Relaxed structures from a DFT study of the asymmetric 35.4° grain boundary (1 -4 1)/(-11 -4 5) (Σ27) in fcc Ag

They can include metastable forms and reference structures, such as a clean host or a free molecule. Learned potentials proposed many of the starting structures, and made any amorphous part.

A form of the boundary (Ag197), relaxed in r2SCAN:
197
Lattice="8.7081 0 -0.0006 2.9027 12.3151 -0.0048 2.6835 -3.4032 32.4431" pbc="T T T"
Ag 3.644 3.78 0.3
Ag 6.558 3.795 0.29
Ag 9.48 3.786 0.316
Ag 5.067 11.26 0.679
Ag 7.986 11.285 0.657
Ag 10.859 11.28 0.66
Ag 3.605 6.478 1.203
Ag 6.538 6.488 1.218
Ag 9.457 6.51 1.239
Ag 2.194 1.745 1.772
Ag 7.977 1.747 1.754
Ag 5.106 1.756 1.753
Ag 3.553 9.184 2.076
Ag 6.518 9.211 2.089
Ag 9.383 9.239 2.102
Ag 5.091 4.43 2.705
Ag 8.058 4.46 2.694
Ag 2.231 4.458 2.786
Ag 3.585 11.961 3.032
Ag 6.579 11.984 3.032
Ag 6.505 -0.305 3.133
Ag 5.006 7.158 3.597
Ag 7.995 7.251 3.621
Ag 2.201 7.152 3.757
Ag 9.418 2.422 4.187
Ag 3.687 2.397 4.258
Ag 6.571 2.438 4.338
Ag 5.026 9.912 4.338
Ag 10.751 9.833 4.448
Ag 7.883 9.976 4.585
Ag 6.625 5.222 4.915
Ag 2.262 0.223 5.334
Ag 3.731 5.044 5.276
Ag 9.58 5.181 5.253
Ag 8.056 0.241 5.478
Ag 5.135 0.349 5.697
Ag 6.214 8.038 5.956
Ag 9.205 7.902 6.094
Ag 3.596 10.274 6.611
Ag 1.959 2.763 6.652
Ag 3.275 7.435 6.819
Ag 5.15 2.882 6.944
Ag 7.871 3.877 6.968
Ag 9.445 10.52 6.953
Ag 6.671 10.613 7.189
Ag 5.65 5.727 7.347
Ag 1.764 0.141 7.957
Ag 7.956 1.372 7.953
Ag 3.218 4.755 8.137
Ag 9.502 6.093 8.144
Ag 7.297 7.871 8.466
Ag 5.516 0.317 8.688
Ag 4.802 9.319 8.795
Ag 11.107 11.07 9.022
Ag 3.362 2.057 9.106
Ag 9.558 3.445 9.262
Ag 7.2 5.094 9.515
Ag 10.921 8.259 9.478
Ag 4.694 6.731 9.692
Ag 8.587 9.97 9.791
Ag 3.287 -0.804 10.099
Ag 9.548 0.846 10.433
Ag 7.065 2.38 10.384
Ag 4.744 4.023 10.528
Ag 10.975 5.584 10.695
Ag 8.639 7.184 10.86
Ag 6.257 8.758 11.104
Ag 3.803 10.345 11.29
Ag 7.08 -0.314 11.386
Ag 4.703 1.256 11.502
Ag 2.334 2.876 11.723
Ag 8.607 4.412 11.873
Ag 6.201 6.038 12.042
Ag 3.733 7.648 12.163
Ag 10.043 9.243 12.246
Ag 7.632 10.829 12.507
Ag 2.328 0.114 12.726
Ag 8.574 1.723 12.893
Ag 6.157 3.305 12.973
Ag 3.758 4.922 13.134
Ag 10.048 6.496 13.296
Ag 7.663 8.084 13.489
Ag 5.23 9.681 13.665
Ag 8.582 -1.024 13.793
Ag 6.152 0.579 13.962
Ag 3.756 2.177 14.133
Ag 10.054 3.765 14.3
Ag 7.637 5.347 14.446
Ag 5.217 6.96 14.593
Ag 11.488 8.56 14.729
Ag 9.081 10.148 14.911
Ag 3.766 -0.572 15.118
Ag 10.05 1.027 15.286
Ag 7.617 2.631 15.429
Ag 5.205 4.227 15.562
Ag 11.502 5.818 15.72
Ag 9.094 7.405 15.894
Ag 6.677 9.007 16.071
Ag 4.243 10.607 16.216
Ag 7.614 -0.107 16.371
Ag 5.198 1.494 16.548
Ag 2.79 3.081 16.722
Ag 9.087 4.673 16.88
Ag 6.675 6.269 17.013
Ag 4.242 7.873 17.156
Ag 10.526 9.472 17.324
Ag 5.211 -1.248 17.531
Ag 2.804 0.34 17.713
Ag 9.075 1.94 17.849
Ag 6.655 3.552 17.996
Ag 4.238 5.135 18.142
Ag 10.536 6.723 18.309
Ag 8.14 8.321 18.48
Ag 5.71 9.923 18.649
Ag 9.062 -0.781 18.777
Ag 6.629 0.815 18.953
Ag 4.244 2.404 19.146
Ag 10.533 3.978 19.308
Ag 8.135 5.595 19.469
Ag 5.718 7.177 19.549
Ag 11.964 8.786 19.716
Ag 6.66 -1.929 19.935
Ag 4.249 -0.343 20.196
Ag 10.559 1.251 20.279
Ag 8.091 2.861 20.4
Ag 5.685 4.487 20.569
Ag 11.958 6.024 20.719
Ag 9.589 7.644 20.94
Ag 7.211 9.214 21.056
Ag 10.489 -1.446 21.152
Ag 8.035 0.142 21.338
Ag 5.653 1.716 21.582
Ag 3.317 3.316 21.747
Ag 9.548 4.877 21.914
Ag 4.744 8.054 22.009
Ag 7.227 6.52 22.058
Ag 11.005 9.703 22.343
Ag 5.705 -1.07 22.651
Ag 9.598 2.169 22.75
Ag 7.091 3.806 22.927
Ag 3.371 0.641 22.964
Ag 4.734 5.455 23.18
Ag 10.93 6.842 23.336
Ag 3.185 -2.17 23.42
Ag 9.49 -0.419 23.647
Ag 8.776 8.583 23.754
Ag 6.995 1.029 23.976
Ag 4.79 2.807 24.298
Ag 11.074 4.144 24.305
Ag 6.336 7.528 24.489
Ag 12.528 8.759 24.485
Ag 8.642 3.173 25.095
Ag 7.621 -1.714 25.253
Ag 4.847 -1.621 25.489
Ag 6.42 5.023 25.474
Ag 9.142 6.018 25.498
Ag 11.017 1.465 25.623
Ag 10.696 -1.375 25.831
Ag 12.333 6.137 25.79
Ag 5.087 0.997 26.348
Ag 8.078 0.862 26.486
Ag 9.157 8.551 26.745
Ag 6.236 8.658 26.964
Ag 12.03 8.676 27.108
Ag 4.712 3.719 27.189
Ag 10.561 3.855 27.166
Ag 7.666 3.677 27.527
Ag 6.409 -1.076 27.857
Ag 3.541 -0.933 27.994
Ag 9.265 -1.013 28.104
Ag 7.721 6.462 28.104
Ag 10.605 6.502 28.184
Ag 4.874 6.478 28.255
Ag 12.091 1.748 28.685
Ag 6.297 1.648 28.821
Ag 9.286 1.742 28.845
Ag 7.787 9.204 29.309
Ag 7.713 -3.084 29.41
Ag 10.707 -3.062 29.41
Ag 6.234 4.44 29.748
Ag 12.061 4.442 29.656
Ag 9.201 4.47 29.737
Ag 4.909 -0.34 30.34
Ag 7.774 -0.311 30.353
Ag 10.739 -0.284 30.366
Ag 9.186 7.144 30.689
Ag 6.315 7.152 30.688
Ag 12.098 7.155 30.67
Ag 4.835 2.39 31.203
Ag 7.754 2.411 31.224
Ag 10.687 2.422 31.239
Ag 3.433 -2.38 31.782
Ag 6.305 -2.386 31.785
Ag 9.225 -2.36 31.763
Ag 4.812 5.114 32.126
Ag 10.648 5.119 32.142
Ag 7.734 5.105 32.152

A form of the boundary (Ag187), relaxed in r2SCAN:
187
Lattice="8.7081 0 0.0085 2.9027 12.3151 0.001 -3.6724 -1.3707 30.8674" pbc="T T T"
Ag 0 0 0
Ag 8.71 12.314 0.014
Ag 4.375 7.512 0.455
Ag 7.252 7.518 0.46
Ag 10.166 7.516 0.457
Ag 2.897 2.751 0.982
Ag 5.798 2.757 1.007
Ag 8.691 2.753 0.973
Ag 4.385 10.257 1.431
Ag 7.254 10.251 1.425
Ag 10.174 10.255 1.441
Ag 2.881 5.478 1.973
Ag 5.781 5.496 1.991
Ag 8.688 5.496 1.966
Ag 1.454 0.69 2.389
Ag 4.348 0.68 2.391
Ag 7.271 0.695 2.406
Ag 2.948 8.19 2.837
Ag 5.82 8.2 2.928
Ag 8.699 8.196 2.859
Ag 1.404 3.443 3.376
Ag 4.336 3.435 3.428
Ag 7.25 3.473 3.432
Ag 8.689 10.946 3.832
Ag 2.962 10.978 3.824
Ag 5.851 10.92 3.9
Ag 4.258 6.166 4.433
Ag 7.239 6.18 4.433
Ag 1.387 6.178 4.474
Ag 5.828 1.385 4.749
Ag 2.874 1.296 4.768
Ag 0.004 1.427 4.837
Ag 1.55 8.898 5.111
Ag 4.397 8.919 5.333
Ag 7.358 8.879 5.361
Ag 2.746 4.063 5.74
Ag 5.814 4.17 5.886
Ag 8.653 4.136 5.981
Ag 10.128 11.711 6.115
Ag 4.35 11.606 6.307
Ag 7.276 11.533 6.49
Ag 5.677 6.877 6.766
Ag 4.39 2.068 6.948
Ag 8.608 6.776 7.045
Ag 2.732 7.159 7.065
Ag 1.455 1.881 7.243
Ag 7.314 2.077 7.384
Ag 9.46 9.441 7.576
Ag 3.939 4.819 8.025
Ag 6.766 9.087 8.103
Ag 4.062 9.537 8.101
Ag 6.87 5.09 8.611
Ag 2.326 11.665 8.663
Ag 0.825 4.147 8.764
Ag 5.506 0.529 8.917
Ag 5.712 11.772 9.004
Ag 3.235 2.372 9.312
Ag 4.785 7.137 9.416
Ag 2.138 8.573 9.768
Ag 8.301 7.34 9.936
Ag 0.775 1.342 10.034
Ag 8.527 10.301 9.966
Ag 7.068 2.739 10.145
Ag 2.334 5.899 10.351
Ag 4.814 4.401 10.555
Ag 6.087 9.274 10.81
Ag 3.735 10.805 10.942
Ag 7.142 0.084 11.251
Ag 8.507 4.873 11.406
Ag 4.749 1.67 11.475
Ag 2.211 3.361 11.605
Ag 6.228 6.503 11.772
Ag 3.772 8.041 11.976
Ag 1.349 9.68 12.215
Ag 7.558 11.306 12.339
Ag 2.264 0.565 12.371
Ag -0.154 2.175 12.657
Ag 6.215 3.753 12.866
Ag 1.266 6.904 12.863
Ag 3.742 5.368 12.972
Ag 7.62 8.545 13.145
Ag 5.185 10.139 13.405
Ag -0.089 -0.579 13.612
Ag 6.176 1.024 13.827
Ag 3.716 2.64 13.945
Ag 1.266 4.25 14.082
Ag 7.636 5.811 14.176
Ag 5.238 7.392 14.375
Ag 2.793 8.959 14.524
Ag 9.049 10.603 14.701
Ag 3.708 -0.09 14.861
Ag 1.309 1.492 15.056
Ag 7.614 3.093 15.313
Ag 5.213 4.676 15.399
Ag 2.756 6.264 15.472
Ag 0.354 7.847 15.558
Ag 6.66 9.448 15.814
Ag 4.261 11.03 16.01
Ag -1.081 0.336 16.17
Ag 5.176 1.981 16.347
Ag 2.73 3.548 16.496
Ag 0.333 5.129 16.695
Ag 6.702 6.69 16.789
Ag 4.253 8.3 16.926
Ag 1.793 9.916 17.044
Ag 8.057 11.519 17.259
Ag 2.783 0.8 17.466
Ag 0.348 2.395 17.726
Ag 4.226 5.572 17.899
Ag 6.703 4.036 18.008
Ag 1.753 7.187 18.005
Ag 8.122 8.765 18.214
Ag 0.41 -0.366 18.532
Ag 5.704 10.375 18.499
Ag 6.62 1.26 18.655
Ag 4.197 2.899 18.894
Ag 1.741 4.437 19.099
Ag 5.757 7.579 19.266
Ag 3.22 9.27 19.396
Ag -0.538 6.067 19.465
Ag 0.827 10.855 19.619
Ag 4.233 0.135 19.928
Ag 1.881 1.666 20.06
Ag 3.154 6.539 20.316
Ag 5.634 5.041 20.52
Ag 0.901 8.201 20.726
Ag 7.193 9.598 20.837
Ag -0.559 0.639 20.904
Ag -0.333 3.6 20.935
Ag 5.83 2.367 21.102
Ag 3.183 3.803 21.455
Ag 4.733 8.568 21.559
Ag 2.257 -0.832 21.867
Ag 2.463 10.411 21.954
Ag 7.143 6.793 22.106
Ag 5.643 -0.725 22.208
Ag 1.099 5.85 22.259
Ag 3.907 1.402 22.77
Ag 1.202 1.853 22.768
Ag 4.029 6.121 22.845
Ag -1.491 1.499 23.294
Ag 0.655 8.863 23.486
Ag 6.514 9.059 23.627
Ag 5.236 3.781 23.806
Ag -0.64 4.164 23.826
Ag 3.579 8.872 23.923
Ag 2.292 4.063 24.104
Ag 0.693 -0.593 24.38
Ag 3.619 -0.666 24.564
Ag -2.16 -0.771 24.755
Ag -0.685 6.804 24.89
Ag 2.154 6.77 24.985
Ag 5.222 6.877 25.13
Ag 3.572 2.02 25.538
Ag 0.611 2.061 25.509
Ag -2.29 2.042 25.752
Ag 7.965 9.513 26.034
Ag 2.14 9.555 26.121
Ag 5.095 9.644 26.102
Ag 0.729 4.76 26.438
Ag 3.711 4.774 26.438
Ag 6.581 4.762 26.397
Ag -0.72 -0.006 27.039
Ag 2.118 0.02 26.97
Ag 5.006 -0.038 27.047
Ag 0.719 7.466 27.439
Ag 3.632 7.505 27.443
Ag 6.564 7.497 27.495
Ag 2.148 2.739 27.943
Ag -0.731 2.744 28.012
Ag 5.02 2.75 28.034
Ag 0.697 10.244 28.464
Ag 6.514 10.249 28.482
Ag 3.62 10.26 28.48
Ag -0.72 5.444 28.905
Ag 2.187 5.444 28.88
Ag 5.088 5.462 28.898
Ag -2.205 0.685 29.43
Ag 0.714 0.689 29.446
Ag 3.583 0.683 29.44
Ag -0.723 8.186 29.897
Ag 2.17 8.183 29.863
Ag 5.071 8.189 29.888
Ag -2.198 3.423 30.414
Ag 0.717 3.422 30.411
Ag 3.594 3.428 30.416
Ag 2.161 10.941 30.858

A form of the boundary (Ag187), relaxed in r2SCAN:
187
Lattice="8.7081 0 -0.0093 2.9027 12.3151 -0.003 -3.5887 -1.3773 30.8764" pbc="T T T"
Ag 0 0 0
Ag 5.808 -0.001 0.015
Ag 4.374 7.512 0.454
Ag 7.251 7.518 0.46
Ag 10.166 7.516 0.457
Ag 2.898 2.751 0.982
Ag 5.799 2.757 1.007
Ag 8.692 2.754 0.973
Ag 4.385 10.257 1.431
Ag 7.254 10.251 1.425
Ag 10.174 10.255 1.441
Ag 2.881 5.478 1.973
Ag 5.782 5.496 1.991
Ag 8.689 5.496 1.966
Ag 1.455 0.691 2.389
Ag 4.349 0.68 2.391
Ag 7.272 0.696 2.407
Ag 2.949 8.19 2.837
Ag 5.82 8.201 2.928
Ag 8.699 8.196 2.859
Ag 1.405 3.443 3.376
Ag 4.337 3.435 3.427
Ag 7.251 3.474 3.432
Ag 8.689 10.947 3.832
Ag 2.963 10.979 3.825
Ag 5.851 10.92 3.901
Ag 4.259 6.166 4.432
Ag 7.24 6.18 4.433
Ag 1.389 6.178 4.474
Ag 5.83 1.385 4.749
Ag 2.875 1.296 4.768
Ag 0.005 1.428 4.838
Ag 10.258 8.898 5.109
Ag 4.396 8.92 5.332
Ag 7.358 8.88 5.361
Ag 2.749 4.063 5.74
Ag 5.816 4.17 5.886
Ag 8.655 4.137 5.984
Ag 10.129 11.712 6.116
Ag 4.351 11.607 6.308
Ag 7.278 11.533 6.491
Ag 5.677 6.878 6.766
Ag 4.392 2.067 6.948
Ag 8.61 6.778 7.043
Ag 2.735 7.161 7.065
Ag 1.458 1.882 7.245
Ag 7.316 2.078 7.384
Ag 9.466 9.44 7.577
Ag 3.939 4.82 8.026
Ag 6.774 9.085 8.104
Ag 4.07 9.537 8.102
Ag 6.873 5.09 8.608
Ag 2.331 11.664 8.663
Ag 0.825 4.142 8.771
Ag 5.512 0.53 8.918
Ag 5.719 11.771 9.004
Ag 3.24 2.372 9.313
Ag 4.791 7.137 9.417
Ag 2.145 8.572 9.769
Ag 8.309 7.337 9.935
Ag 0.783 1.338 10.036
Ag 8.535 10.301 9.967
Ag 7.077 2.74 10.146
Ag 2.34 5.897 10.352
Ag 4.822 4.401 10.554
Ag 6.096 9.273 10.812
Ag 3.743 10.804 10.942
Ag 7.15 0.084 11.252
Ag 8.515 4.874 11.411
Ag 4.757 1.67 11.475
Ag 2.219 3.36 11.607
Ag 6.235 6.503 11.773
Ag 3.78 8.041 11.977
Ag 1.358 9.68 12.216
Ag 7.568 11.306 12.34
Ag 2.273 0.564 12.373
Ag -0.145 2.174 12.658
Ag 6.223 3.753 12.866
Ag 1.276 6.904 12.865
Ag 3.751 5.367 12.972
Ag 7.63 8.544 13.145
Ag 5.195 10.139 13.405
Ag -0.08 -0.58 13.612
Ag 6.185 1.024 13.828
Ag 3.725 2.639 13.946
Ag 1.276 4.25 14.084
Ag 7.645 5.81 14.177
Ag 5.248 7.392 14.375
Ag 2.803 8.958 14.524
Ag 9.059 10.603 14.701
Ag 3.718 -0.091 14.862
Ag 1.319 1.491 15.057
Ag 7.624 3.093 15.313
Ag 5.222 4.675 15.399
Ag 2.767 6.263 15.473
Ag 0.365 7.846 15.559
Ag 6.671 9.447 15.815
Ag 4.271 11.029 16.01
Ag -1.07 0.336 16.171
Ag 5.186 1.98 16.348
Ag 2.741 3.547 16.497
Ag 0.344 5.128 16.696
Ag 6.713 6.689 16.789
Ag 4.264 8.299 16.927
Ag 1.804 9.915 17.045
Ag 8.069 11.518 17.26
Ag 2.794 0.799 17.467
Ag 0.36 2.394 17.727
Ag 4.238 5.571 17.9
Ag 6.713 4.034 18.007
Ag 1.766 7.185 18.006
Ag 8.134 8.764 18.215
Ag 0.421 -0.368 18.533
Ag 5.716 10.375 18.5
Ag 6.631 1.258 18.657
Ag 4.209 2.897 18.896
Ag 1.754 4.435 19.1
Ag 5.77 7.578 19.266
Ag 3.232 9.268 19.397
Ag -0.526 6.065 19.461
Ag 0.84 10.854 19.621
Ag 4.246 0.134 19.93
Ag 1.893 1.666 20.061
Ag 3.167 6.537 20.319
Ag 5.649 5.041 20.521
Ag 0.912 8.198 20.726
Ag 7.206 9.6 20.836
Ag -0.546 0.637 20.906
Ag -0.32 3.601 20.938
Ag 5.844 2.367 21.104
Ag 3.198 3.801 21.456
Ag 4.749 8.566 21.559
Ag 2.27 -0.833 21.868
Ag 2.477 10.408 21.955
Ag 7.164 6.796 22.101
Ag 5.658 -0.726 22.209
Ag 1.117 5.848 22.265
Ag 3.92 1.401 22.77
Ag 1.216 1.854 22.768
Ag 4.05 6.118 22.846
Ag -1.477 1.498 23.295
Ag 0.673 8.86 23.488
Ag 6.531 9.056 23.628
Ag 5.254 3.777 23.808
Ag -0.621 4.161 23.829
Ag 3.597 8.871 23.924
Ag 2.312 4.06 24.107
Ag 0.712 -0.595 24.382
Ag 3.638 -0.669 24.565
Ag -2.14 -0.774 24.756
Ag -0.666 6.801 24.888
Ag 2.173 6.768 24.987
Ag 5.24 6.876 25.132
Ag 3.593 2.018 25.54
Ag 0.631 2.058 25.512
Ag 6.439 2.04 25.754
Ag 7.984 9.51 26.034
Ag 2.16 9.553 26.124
Ag 5.114 9.642 26.104
Ag 0.749 4.758 26.44
Ag 3.73 4.772 26.44
Ag 6.6 4.76 26.398
Ag -0.7 -0.009 27.04
Ag 2.138 0.018 26.972
Ag 5.026 -0.041 27.048
Ag 0.738 7.464 27.44
Ag 3.652 7.503 27.445
Ag 6.584 7.495 27.496
Ag 2.169 2.738 27.945
Ag -0.71 2.742 28.014
Ag 5.041 2.748 28.036
Ag 0.717 10.242 28.466
Ag 6.534 10.247 28.484
Ag 3.64 10.258 28.482
Ag -0.7 5.442 28.906
Ag 2.207 5.442 28.882
Ag 5.108 5.46 28.899
Ag -2.185 0.683 29.431
Ag 0.735 0.687 29.447
Ag 3.604 0.681 29.442
Ag -0.703 8.185 29.899
Ag 2.19 8.181 29.865
Ag 5.091 8.187 29.89
Ag -2.177 3.422 30.415
Ag 0.738 3.42 30.413
Ag 3.615 3.427 30.418
Ag -0.721 -1.375 30.86
